DFT results

With a mean-field microkinetic model on optB88-vdW//rev-vdW-DF2 (worse than guessing on published processes), we obtain for thermal ALD of Ru on Ru(0001) from Ru(chd)(CO)3, then O2, then NH3 (doses: 10 Pa for 2 s then 100 Pa for 10 s then 100 Pa for 10 s, with 5 s purges, chd: 1,3-cyclohexadiene) (remark: this model missed its lab check; the model has no sink for the precursor's carbon, so any that stays limits growth; unlimited, CVD-like growth from an endless supply of gas, with solid C favoured) a net Ru GPC at 200 °C of 1900 atoms/nm², a net Ru GPC at 300 °C of 91000 atoms/nm² and a net Ru GPC at 400 °C of 120000 atoms/nm².